rev-vdW-DF2 gives the reaction Ti(N(CH3)2)4* → Ti(CH3NCH2)(N(CH3)2)3* + H* on Si/Ti-terminated C54-TiSi2(131) (axes a < b < c) a C–H distance in the transition state, breaking bond of 1.65 Å, a ν_imag of the transition state (magnitude, slab frozen) of 796 cm⁻¹, a Q_ads^TS (Bader, net) of -1.15 e and a zero-point energy correction to the forward activation energy of -0.19 eV.

rev-vdW-DF2 gives the reaction Hf(CH3O)(MeCp)2(CH3)* → Hf(cyclo[C(CH2)CHCHCHCH])(CH3O)(MeCp)(CH3)* + H* on Si-terminated HfSi(210) (axes b < c < a) a C–H distance in the transition state, breaking bond of 1.63 Å, a ν_imag of the transition state (magnitude, slab frozen) of 1015 cm⁻¹, a Q_ads^TS (Bader, net) of -0.80 e and a zero-point energy correction to the forward activation energy of -0.21 eV.

rev-vdW-DF2 gives *CH3C → *CH2C + *H over Ir(100) a C–H distance in the transition state, breaking bond of 1.53 Å, a ν_imag of the transition state (magnitude, slab frozen) of 780 cm⁻¹, a Q_ads^TS (Bader, net) of -0.30 e and a zero-point energy correction to the forward activation energy of -0.12 eV.

rev-vdW-DF2 predicts that surface decomposition of CH2CCHCCH* to CH2CCHCC* + H* on the Al termination of NiAl(100) has a C–H distance in the transition state, breaking bond of 1.67 Å, a ν_imag of the transition state (magnitude, slab frozen) of 796 cm⁻¹, a Q_ads^TS (Bader, net) of -3.24 e and a zero-point energy correction to the forward activation energy of -0.17 eV.